{"compound": "(100)-oriented Te5Se surface", "space_group": "#5", "system": "5.8 Å film", "method": "PBE", "ionization potential [eV]": 5.54}